Simulation summary

| Compound | Space group | Theory | G [GPa] | Young modulus [GPa] |
|---|---|---|---|---|
| PrAl2Si2 (praseodymium aluminum silicide) | P-3m1 | GGA-PBEsol | 40 | 104 |
| FeSi-type OsSi | - | r2SCAN+rVV10 | 90 | 240 |
| Mg3Hg12TiS16 (magnesium mercury titanium sulfide) | I-43m | r2SCAN+rVV10 | 12 | 35 |
| Ho-Tl-In compound HoTlIn | Cmmm | r²SCAN | 34 | 86 |